DFT results

Formula & Space group & Case & Functional & Remark & Result & experiment \\
\hline
BiSO(100) surface & I4/mmm, #139 & thickness t = 7.8 Å & r²SCAN+D3(BJ)-ATM & - & E_surf 0.63 J m-2 & - \\
CdO & I4/m & neutral Cd vacancy, 24-atom cell & HSE & doubtful & calculated widest gap in the density of states around E_F 0.906 eV & undoped CdO (Fm-3m): optical gap 2.5 eV \\
ordered Hg0.5Zn0.5Se(110) surface & I-42d, #122 & thickness t = 10.4 Å & HLE16 & - & VBM depth below vacuum 7.12 eV & - \\
RhPt2Pd8(001) surface & C2/m, #12 & thickness t = 11.8 Å & r²SCAN & - & DOS within ~0.2 eV of E_F 1.898 states/eV per atom & - \\
KSnH(010) surface & P21/m, #11 & thickness t = 9.2 Å & r²SCAN+SOC & - & electron affinity χ 2.73 eV & - \\
Cu2Pd4AuSn & Amm2 & - & r²SCAN & - & DOS within ~0.4 eV of E_F 0.333 states/eV per atom; energy of mixing ΔE_mix (reference states: Cu6AuSn and Pd6AuSn, both in space group P-6m2) -87.84 meV per atom & - \\
Cr6AlP & Pm-3, #200 & bismuth atom occupying a phosphorus lattice site (Bi_{P}), 1-in-4 replacement & GGA-PBEsol & - & substitutional energy 4.46 eV & - \\
zirconium disulfide (ZrS2) & - & vanadium atom occupying a zirconium lattice site in a sheet, 6.25% V doping & r²SCAN & doubtful: the run may have ended in a false, metastable or unconverged electronic or spin state & work function Φ 6.40 eV & - \\
CaLaCo4P4(101) surface & P4/mmm, #123 & thickness t = 3.5 Å & r²SCAN & - & calculated electronic band gap 0.00 eV & - \\
Ni8Al(001) surface & I4/mmm, #139 & thickness t = 3.5 Å & HISS & doubtful: it includes the strain energy of another functional's geometry & E_surf 1.44 J m-2 & - \\
LaCoAl(100) surface & Pbcm, #57 & thickness t = 11.1 Å & r²SCAN & - & average nearest-neighbor distance 2.544 Å; slab thickness between the outermost nuclei 9.564 Å; shortest interatomic distance d_min 2.471 Å & - \\
CoPd3Ni3 & Imm2, #44 & - & EAM (force field) & - & K_0 160 GPa & - \\
Pd2AuZn & P4/mmm, #123 & neutral gold-on-zinc antisite defect (Au_{Zn}), simulation box of 32 atoms & r²SCAN & - & mean outward displacement of first-shell atoms from the defect site 0.097 Å; maximum atomic displacement in the host lattice 0.097 Å & - \\
VIn3O6 & R3, #146 & - & GGA-PBEsol & - & net magnetization 0.19 Bohr magnetons per atom & - \\
Ti3GaC & Pm-3m, #221 & - & HSE & - & DOS within ~0.4 eV of E_F 0.453 states/eV per atom & - \\
YCo4Sn6(001) surface & I-42m, #121 & thickness t = 13.9 Å & DFT-LDA & doubtful: it includes the strain energy of another functional's geometry & E_surf 1.29 J m-2 & - \\